Calculated properties

Ti6Si2BC [C2/m, no. 12], biaxially strained by +1% in the (001) plane by r²SCAN => average volume per atom 14.1 Å3/atom
TaW4Cr4 [I4/mmm, no. 139], biaxially strained by +1% in the (001) plane by MACE-MPA-0 (machine-learned potential) => average volume per atom 14.6 Å3/atom
PdNi2Ge4 [R-3m, no. 166] by PET-OMat-S (machine-learned potential) => average volume per atom 15.6 Å3/atom
MgY2Zn2Cd2 [P1, no. 1] by GGA-PBEsol => average volume per atom 21.4 Å3/atom
TiNiGe [P-62m, no. 189], biaxially strained by -1.6% in the (10-10) plane by r²SCAN => average volume per atom 13.5 Å3/atom
Rb4HfS4 [I-42m, no. 121], P = 2 GPa by r²SCAN => average volume per atom 36.2 Å3/atom
RhSn4 [P3121, no. 152], P = 0.5 GPa by r²SCAN => average volume per atom 23.2 Å3/atom
LiAgC2 [P-6m2, no. 187], biaxially strained by +1.5% in the (0001) plane by r²SCAN => average volume per atom 16.8 Å3/atom
C6Cl8O4 [P-1, no. 2], P = 3 GPa by r2SCAN+D3(BJ) => average volume per atom 15.7 Å3/atom
Y3GeS2 [C2/c, no. 15] by r²SCAN => average volume per atom 22.7 Å3/atom
Zn6S2Te3Se [P1, no. 1], P = 4 GPa by Stillinger-Weber (force field) => average volume per atom 23.6 Å3/atom
Hg3Zn5S6Se2 [P3m1, no. 156], biaxially strained by +1.6% in the (0001) plane by optPBE-vdW => average volume per atom 24.2 Å3/atom
MoMnFeZn [F-43m, no. 216] by TM => average volume per atom 12.3 Å3/atom
MgTiPt6 [P4/mmm, no. 123] by GGA-PBEsol => average volume per atom 14.8 Å3/atom
Sc2HfZr3Zn6 [I4mm], -2% biaxial strain in the (001) plane by GGA-PBEsol => average volume per atom 17.6 Å3/atom
MgGeSbAs [C2, no. 5] by r²SCAN => average volume per atom 27.9 Å3/atom